DFT results

non-crystalline SiO2 with 4.1 surface OH groups per square nanometer, tetraisopropoxohafnium adsorbed on a full inhibitor layer of bis(dimethylamino)dimethylsilane (bound by SiMe2(NMe2)2 + H* → SiC4H12N* + C2H7N; 2.1 per nm²), 1.45 nm² periodic slab model by transition-state theory on r²SCAN+rVV10 (remark: not checked against measurements; one patch of a glass that a learned potential made; the slab has a lower form; with estimated vibrations) -> Arrhenius activation energy for molecular desorption (250 °C) 1.07 eV, log10 of the attempt frequency for molecular desorption in s⁻¹ at 250 °C 21.9, log10(k_des/s⁻¹) for molecular desorption at 150 °C 9.1, log10(k_des/s⁻¹) for molecular desorption at 250 °C 11.6
a-Si3N4 with 4.3 NH2/nm² and 4.3 NH/nm², dicarbonyl(cyclopentadienyl)(ethyl)ruthenium adsorbed, 1.16 nm² periodic slab model by transition-state theory on ωB97M-V//r²SCAN+rVV10 (remark: not checked against measurements; one patch of a glass that a learned potential made; the slab has a lower form) -> Arrhenius activation energy for molecular desorption (250 °C) 0.76 eV, log10(k_des/s⁻¹) for molecular desorption at 150 °C 8.6, log10(k_des/s⁻¹) for molecular desorption at 250 °C 10.4, log10(k_des/s⁻¹) for molecular desorption at 350 °C 11.5, log10(k_des/s⁻¹) for molecular desorption at 450 °C 12.3
bare (110) face of tungsten, MoOCl4 adsorbed on a full inhibitor layer of acetylacetone (enol) (bound by Hacac → C5H7O2* + ½ H2; 2.7 per nm²), 1.48 nm² periodic slab model by transition-state theory on r²SCAN+rVV10 (remark: not checked against measurements; each molecule is taken to wait as the bound ion; the adsorbed precursor is ionized, so this holds only at about one per cell; with estimated vibrations) -> Arrhenius activation energy for molecular desorption (400 °C) 1.67 eV, log10 of the attempt frequency for molecular desorption in s⁻¹ at 400 °C 16.6, log10(k_des/s⁻¹) for molecular desorption at 250 °C 0.5, log10(k_des/s⁻¹) for molecular desorption at 400 °C 4.1, log10(k_des/s⁻¹) for molecular desorption at 550 °C 6.4